Compound	Case	Theory	Remark	Result
Si(100)-(2×1) surface with every surface dimer terminated by one F per atom	etch step H(g) → H (on its neighbour Si), with the surface's Si-Si parted (the first reaction of H• near the Si-Si back bond of (*Si)2(*SiF)SiF), cell area 1.18 nm²	r²SCAN+rVV10	-	length of the new Si-H bond in the product 1.52 Å
W(110) with 0.9 Cl per nm² on its terrace	etch step *WCl5 + *Cl → WCl6(g) (the W is an adatom, and takes Cl from the terrace), 1.13 nm² cell	RPBE//r²SCAN+rVV10	not checked against measurements	desorption energy of the gaseous product (from its lowest adsorbed form found) 1.52 eV